Simulation summary

When the Sr–Ge complex (Sr_Zr–Ge_Zr) in monoclinic ZrO2 in No. 14 (charge -1, spin 1/2, about C1 symmetry, nucleus: Zr with 7 O at 2.07 to 2.21 Å, 2.16 Å from the atom with the most spin) is calculated with PBEsol on HSE06 geometries (remark: this charge is never the stable one; the isotropic part is numerically unsure by about 3 MHz; the isotropic part lacks core polarization), the a_iso(⁹¹Zr) is 5.61 MHz.
When the Sc–N complex (Sc_Hf–N_O) in HfZrO4 in No. 7 (polar orthorhombic phase, Hf and Zr in alternate (001) planes, charge +1, spin 1/2, on the O site with 2 Hf and 1 Zr at a mean 2.11 Å, about C1 symmetry, nucleus: Zr with 7 O at 2.04 to 2.44 Å, 3.25 Å from the atom with the most spin) is calculated with HSE06 (remark: the isotropic part is numerically unsure by about 3 MHz; the isotropic part lacks core polarization), the a_iso(⁹¹Zr) is -13.3 MHz.
When a silicon–oxygen divacancy (V_Si–V_O) in ZrSiO4 in No. 141 (charge -3, spin 1/2, about Cs symmetry, nucleus: Zr with 7 O at 2.14 to 2.30 Å, with the most spin) is calculated with r2SCAN on HSE06 geometries (remark: hardly checked against measurements for such a metal; much of the isotropic part may be the PAW potential's error; the isotropic part is numerically unsure by about 3 MHz; the orbital term is left out, and may be large; the isotropic part lacks core polarization; in a test radical the isotropic part was over 25% off the all-electron value), the a_iso(⁹¹Zr) is -76.3 MHz.
When the Zr–Si complex (Zr_Al–Si_Al) in alpha-Al2O3 in No. 167 (charge -1, spin 1/2, about C1 symmetry, nucleus: Zr with 6 O at 2.10 to 2.23 Å, part of the defect and with the most spin) is calculated with r2SCAN on HSE06 geometries (remark: hardly checked against measurements for such a metal; this charge is never the stable one; much of the isotropic part may be the PAW potential's error; the isotropic part is numerically unsure by about 3 MHz; the orbital term is left out, and may be large; the isotropic part lacks core polarization; in a test radical the isotropic part was over 25% off the all-electron value), the a_iso(⁹¹Zr) is 96.6 MHz.
When Zr on Hf's site next to a vacancy of O in monoclinic HfO2 in P21/c (charge -1, spin 1/2, on the O site with 4 Hf at a mean 2.20 Å, about C1 symmetry, nucleus: Zr with 6 O at 2.12 to 2.28 Å, part of the defect and with the most spin) is calculated with HSE06 (remark: hardly checked against measurements for such a metal; much of the isotropic part may be the PAW potential's error; the isotropic part is numerically unsure by about 3 MHz; the orbital term is left out, and may be large; the isotropic part lacks core polarization), the a_iso(⁹¹Zr) is 45.1 MHz.
We ran r2SCAN on HSE06 geometries on the Zr–Li complex (Zr_Ga–Li_Ga) in monoclinic Ga2O3 (charge 0, spin 1/2, on the Ga site with 4 O at a mean 1.84 Å and the Ga site with 6 O at a mean 2.00 Å, about C1 symmetry, nucleus: Zr with 6 O at 1.92 to 2.29 Å, part of the defect, 4.48 Å from the atom with the most spin) (remark: the isotropic part is numerically unsure by about 3 MHz; the isotropic part lacks core polarization; in a test radical the isotropic part was over 25% off the all-electron value) and found that its a_iso(⁹¹Zr) is -0.49 MHz.
We ran HSE06 on Zr on Si's site next to interstitial K in alpha-quartz SiO2 in P3221 (charge 0, spin 1/2, about C1 symmetry, nucleus: Zr with 4 O at 1.98 to 2.03 Å, part of the defect and with the most spin) (remark: hardly checked against measurements for such a metal; this charge is never the stable one; much of the isotropic part may be the PAW potential's error; the isotropic part is numerically unsure by about 3 MHz; the orbital term is left out, and may be large; the isotropic part lacks core polarization) and found that its a_iso(⁹¹Zr) is -355 MHz.